DFT results

Crystal & Symmetry & Method & Result \\
\hline
triclinic C9H7NaO7 & P-1, No. 2 & r2SCAN+rVV10 shifted to the HSE06 gap & static index of refraction (electronic only) 1.72; optical dielectric constant 2.97; refractive index at a wavelength of 589 nm 1.77; long-wavelength Δn 0.324; 589 nm birefringence 0.370; Abbe no. 23 \\
monoclinic N2TeS2 & C2/m, No. 12 & r2SCAN+rVV10 shifted to the HSE06 gap & static index of refraction (electronic only) 3.11; optical dielectric constant 9.70; refractive index at a wavelength of 589 nm 3.82; long-wavelength Δn 0.609; 589 nm birefringence 1.301; E_onset (direct absorption, α = 1/μm) 1.80 eV \\